{"formula": "SrYScO4", "sg": "Pnma", "case": "K interstitial (K_i)", "xc": "r²SCAN, against HSE06's band edges", "defect's donor level, below the conduction-band bottom [eV]": 0.66, "defect's deepest level, from the nearer band edge [eV]": 0.66}